First-principles data

We ran DFT (r2SCAN) on a disordered solid solution of Zn0.5Cd0.5TiO3 in R-3 and found that its energy of formation is -2.59 eV per atom.

We ran DFT (r2SCAN) on a (110)-oriented surface of tetragonal Mg3Ag4 in I4/mmm (outermost layer Mg3Ag4, subsurface Mg3Ag4) and found that its surface energy is 0.94 J/m².